Compound	Symmetry	Case	Method	Remark	ΔE<sub>f</sub> [eV per atom]	observed
V2Ag4GaSi	R-3m	-	PBEsol	doubtful: it includes the strain energy of another functional's geometry	0.33	-
WN	P63/mmc	-	SevenNet-0 (machine-learned potential)	-	-0.26	WN (phase not stated): formation enthalpy = -24 kJ/mol, or -0.124 eV/atom
ordered W<sub>0.5</sub>Mo<sub>0.5</sub>S<sub>2</sub>	-	freestanding sheet	LDA	-	-1.10	-
VK<sub>2</sub>RbF<sub>7</sub>	P4/mbm	-	PBE+U	-	-3.13	-
In<sub>2</sub>PN	P-4m2	-	LDA	-	-0.06	-
ordered Sn<sub>0.5</sub>Ge<sub>0.5</sub>O<sub>2</sub>	P-42<sub>1</sub>m	-	PBEsol	-	-1.75	-
Al<sub>8</sub>GaInSb<sub>10</sub>	Cm	-	r²SCAN+rVV10	doubtful: it includes the strain energy of another functional's geometry	-0.21	-
Ti<sub>2</sub>ZrN<sub>3</sub>	Cmcm	-	PBEsol	-	-1.89	-
TaRu2	Fd-3m	-	PET-OMat-S (machine-learned potential)	-	-0.05	-
ordered GaTe<sub>0.5</sub>Se<sub>0.5</sub>	P3m1	-	r²SCAN+D3(BJ)	-	-0.52	-
AlTa<sub>3</sub>C<sub>2</sub>	P6<sub>3</sub>/mmc	-	PET-OMat-S (machine-learned potential)	-	-0.60	-
ZrSi<sub>4</sub>C<sub>3</sub>Ge<sub>2</sub>	P3m1	-	PBEsol	-	-0.04	-
HfSi (hafnium monosilicide)	Cmmm	-	PBE	-	-0.46	HfSi (Pnma): formation enthalpy = -0.737 eV/atom (298 K, listed as formation energy)
LaYO<sub>3</sub> (lanthanum yttrium oxide)	P3m1	-	r2SCAN	doubtful: it includes the strain energy of another functional's geometry	-3.72	-
Ga4TeSeS2	P3m1	-	rVV10	-	-0.55	-
Ga<sub>4</sub>InAuSe<sub>8</sub>	F-43m	-	revPBE	doubtful: it includes the strain energy of another functional's geometry	-0.35	-
In<sub>3</sub>Cu	P6<sub>3</sub>/mmc	-	PBE	doubtful: it includes the strain energy of another functional's geometry	0.16	-
EuGd2Ta2O9	I4/mmm	-	PBE+U	-	-3.54	-
Co<sub>6</sub>MoTa	P-6m2	-	SCAN	-	-0.01	-
ordered Sn<sub>0.5</sub>Ge<sub>0.5</sub>Se<sub>2</sub>	P-3m1	-	PBE+D3(BJ)	-	-0.24	-
Au3Pd4Sn2	P-3m1	-	PET-OMat-S (machine-learned potential)	-	-0.05	-
ScGe<sub>2</sub>BiO<sub>6</sub>	Amm2	-	r2SCAN	-	-1.63	-
RbMgFeF6	Imma	-	PBE+U	-	-3.20	-
Ba2SnTiO6	P4/mmm	started as Pmm2	MACE-MPA-0 (machine-learned potential)	-	-2.77	-